{"compound": "trigonal Mo₂S₃Se", "space_group": "P3m1", "system": "uniaxial [11̄00] strain of +1.2%", "method": "DFT-LDA", "hole effective mass (harmonic mean over directions) [m0]": 0.715, "strain energy per atom [meV per atom]": 1.697, "uniaxial stress (tension positive) [GPa]": 2.557}
{"compound": "NbWCr2N2", "space_group": "P4/nmm", "system": "-1.5% biaxial strain in the (100) plane", "method": "DFT (PBEsol)", "DOS within ~0.4 eV of E_F [states/eV per atom]": 0.427, "strain energy per atom [meV per atom]": 8.644, "average in-plane normal stress (+ tensile, − compressive) [GPa]": -8.825}